{"formula": "amorphous In-Zn mixed oxide with a molar In-to-Zn ratio of 5:1", "case": "In atom (bonded to 6 O; 3.86 Å from the defect) at interstitial H (charge -1; as H on metal; nearest metals In at 1.8 Å, Zn at 1.9 Å, In at 2.8 Å, Zn at 2.9 Å and In at 2.9 Å)", "xc": "r²SCAN", "remark": "not checked against measurements; a learned potential made the glass; usually not the lowest form at this charge; without the cell's charged background, about 0.2 eV higher per unit of positive charge; with the core hole its sign may differ", "initial-state In 1s binding-energy shift (relative to its element's mean in the defect-free film) [eV]": -0.19, "initial-state In 1s binding-energy shift (relative to the same atom without the defect) [eV]": -0.06}
{"formula": "amorphous Ga-Zn oxide (Ga:Zn = 5:1)", "case": "O atom (bonded to 2 Ga and 1 Zn; 3.43 Å from the defect) at an O vacancy with one H 2.4 Å away (charge -1; as H on metal; the missing O was bonded to 2 Ga and 1 Zn; the metals nearest to the vacant site are Ga at 1.5 Å, Zn at 1.7 Å, Ga at 2.1 Å, Ga at 2.6 Å and Ga at 2.9 Å)", "xc": "LAK on r2SCAN geometries", "remark": "such values missed their lab check; a learned potential made the glass; metals trap two of the electrons", "quadrupole coupling C_Q of ¹⁷O [MHz]": -5.01}